DFT results

When ordered Y3GaSe0.5S5.5 (Cm) is calculated with HSE, the energy of mixing from Y3GaS6 and Y3GaSe6 in the Cmc21 structure is -0.762 meV/atom.

We ran HSE on ordered Y3GaSe4.5S1.5 (P1) and found that its energy of mixing from Y3GaS6 and Y3GaSe6 in the Cmc21 structure is 3.439 meV/atom.